Computed values

Task: estimate the ωB97M-V//r²SCAN+rVV10 result for H2 adsorbed on methylated amorphous SiO2 (a model of SiOCH), with 2.8 Si-CH3 and 1.4 OH per nm², carrying the product of O-H* + Ru(EtCp)(dmpd) → O-Ru(EtCp)* + Hdmpd (surface cell area 1.45 nm²) (remark: not checked against measurements; one patch of a glass that a learned potential made; the precursor's own reaction is doubtful; the slab may have a lower form).
Answer: molecular adsorption energy (negative if bound) -0.47 eV

Task: estimate the optB88-vdW//r²SCAN+rVV10 result for TiCl4 adsorbed on amorphous Al2O3 with 7.2 OH per nm² (1.11 nm² cell) (remark: not checked against measurements; one patch of a glass that a learned potential made; the slab has a lower form).
Answer: molecular adsorption energy (negative if bound) -1.52 eV